DFT results

With PBE+D3(BJ), we obtain for a free-standing 2D crystal of VSSe (two layers, turned 180°, Se over V) a lattice constant a of 3.223 Å, a mean distance to the nearest neighbour of 2.386 Å, a height between the outermost atoms of 9.005 Å and a spacing of the two layers' centres of 5.941 Å.